Computed values

We ran r2SCAN+D3(BJ) on monoclinic HfSnPtSe6 (No. 8) (in the unit cell of TiSnPtSe6) (remark: without LO-TO splitting) and found that its highest zone-center phonon is 253 cm-1. We ran HSE06 on TaB (Cmcm) (+3% shear strain between [100] and [010]) (remark: without LO-TO splitting) and found that its highest zone-center phonon is 608 cm-1. When orthorhombic InGaAl3Sb5 (No. 44) is calculated with LDA (remark: without LO-TO splitting), the highest zone-center phonon is 337 cm-1. We ran PBEsol on rhombohedral CsIrTe2 (No. 166) (uniaxial ε_[0001] = +2.25%, ε⊥ = 0) (remark: without LO-TO splitting) and found that its highest zone-center phonon is 174 cm-1. When tetragonal Rb2GaH5 (No. 107) is calculated with r2SCAN (remark: without LO-TO splitting), the highest zone-center phonon is 1749 cm-1. We ran r2SCAN on rhombohedral CsKS (No. 166) (in the unit cell of CsKSe) (remark: without LO-TO splitting) and found that its highest zone-center phonon is 164 cm-1. When orthorhombic In6PSb5 (No. 21) ([100], [010] shear strain component = +6.75%) is calculated with PBEsol (remark: without LO-TO splitting), the highest zone-center phonon is 290 cm-1. We ran LDA on Ag2GeTe2S (Cmc21) (remark: without LO-TO splitting) and found that its highest zone-center phonon is 312 cm-1.